Computed values

1. surface-fluorinated α-Al2O3(0001), 10.2 F nm⁻², reaction Al(CH3)* + F* + Al(CH3)3(g) → Al(CH3)2* + AlF(CH3)2(g) at a top Al atom (originally bonded to 3 F and 3 O), rebuilt surface geometry, in-plane cell area 1.37 nm²: rev-vdW-DF2//r2SCAN+rVV10 (remark: not checked against measurements; a state may be metastable; the starting site has a lower form; the surface has many rebuilt forms, and lower ones may exist) reaction energy of the ligand's uptake 0.95 eV
2. fluorinated (-111) facet of m-HfO2 carrying 18.3 F per square nanometre, reaction Hf* + F* + SiI4(g) → HfI* + SiFI3(g) at a top Hf atom (originally bonded to already come out onto the surface, 6.3 Å from its site, and has 6 F), rebuilt surface geometry, in-plane cell area 1.31 nm²: rev-vdW-DF2//r2SCAN+rVV10 (remark: not checked against measurements; the surface has many rebuilt forms, and lower ones may exist; the surface is metastable, as it has a lower form) reaction energy of the ligand's uptake -0.03 eV
3. α-AlF3(01-12) carrying one AlF3 adspecies, reaction Al* + F* + H(Me2amd)(g) → Al(Me2amd)* + HF(g) (Me2amd = N,N'-dimethylacetamidinate) at the added Al atom (originally bonded to 5 F), in-plane supercell area: 1.92 nm2: rev-vdW-DF2//r2SCAN+rVV10 (remark: not checked against measurements; a state may be metastable) reaction energy of the ligand's uptake -0.02 eV
4. beta-ZrF4 (100), reaction Zr(OCH3)* + F* + CH3OH(g) → Zr(OCH3)2* + HF(g) at a top Zr atom (originally bonded to 6 F), in-plane supercell area: 1.54 nm2: ωB97M-V//r2SCAN+rVV10 (remark: not checked against measurements; a state may be metastable) reaction energy of the ligand's uptake 0.27 eV